Computed values

| compound | symmetry | system | expt. | functional | result |
|---|---|---|---|---|---|
| nevskite (BiSe) | - | - | density 8.4 g/cm³ (hexagonal) | r2SCAN+rVV10 | theoretical density 7.96 g/cm3; energy relative to competing phases 5 meV atom⁻¹; crystal binding energy relative to isolated atoms 2.98 eV atom⁻¹; N(EF) 0.06 per eV per atom |
| Be₂PtS₃ | P4̄m2 | - | - | HSE06 hybrid DFT | calculated minimum direct energy gap 2.07 eV; calculated SOC-corrected band gap 1.94 eV; theoretical density 5.44 g/cm3; energy relative to competing phases 7 meV atom⁻¹ |
| KBeP | Pnma | - | - | r2SCAN+rVV10 | mean atomic volume 22.2 A^3/atom |
| HoScGa | Pnma | (210) facet | - | r2SCAN meta-GGA | E_surf 1.21 J/m^2 |
| MgNb2O4 | Pmma | - | - | r2SCAN+rVV10 with independent particles and HSE06's gap | difference in optical absorption threshold between polarizations 0.51 eV; independent-particle electronic dielectric constant 7.85; photovoltaic efficiency limit for an absorber thickness of 500 nm 17.9 %; optical absorption coefficient α at 589 nm 0.00 per μm |
| ordered CdIn₃SnAs₀.₅P₄.₅ | C2 | (501̄) facet | - | r2SCAN+rVV10 | E_surf 0.87 J/m^2 |
| CaSn4Te5 | Cmmm | - | - | r2SCAN+rVV10 | formation enthalpy -0.57 eV atom⁻¹ |
| CrBO₃ | R3̄c | temperature: 300, grain: 20 | - | Boltzmann equation in r2SCAN | mean fractional phonon linewidth at T = 300 K from r²SCAN Boltzmann transport calculations 0.58 %; r2SCAN BTE coherent share of κ_lat at 300 K 0.79 % |
| Li₁₁Ga₂Al₇ | R3̄m | - | - | r2SCAN meta-GGA | rigidity modulus 32 GPa; Young's modulus E 78 GPa |
| La3YSb4Te4 | P4mm | - | - | r2SCAN+rVV10 | theoretical density 6.85 g/cm3; energy relative to competing phases 11 meV atom⁻¹; crystal binding energy relative to isolated atoms 4.63 eV atom⁻¹; N(EF) 0.21 per eV per atom |
| Cs2ZnPb | Cmcm | temperature: 300 | - | r2SCAN meta-GGA | r2SCAN Boltzmann-transport lattice thermal conductivity κl along the best-conducting direction at 300 K 0.39 W/mK; isotropic average of the lattice thermal conductivity tensor at 300 K without isotopic disorder (phonon Boltzmann equation, r2SCAN meta-GGA) 0.36 W/mK; four-phonon scattering fraction for heat-carrying modes at 300 K from the Boltzmann transport equation with r2SCAN 17.0 %; cutoff MFP giving half of the total lattice thermal conductivity at 300 K by the BTE with the r2SCAN meta-GGA 6.5 nm; r2SCAN-BTE κl ∥ a at 300 K 0.37 W/mK; r2SCAN lattice thermal conductivity κL in the b direction at 300 K from the phonon Boltzmann equation 0.31 W/mK |
| BaBi3O4SeI | C2/m | - | - | r2SCAN meta-GGA | theoretical density 7.38 g/cm3; energy relative to competing phases 82 meV atom⁻¹; crystal binding energy relative to isolated atoms 3.84 eV atom⁻¹ |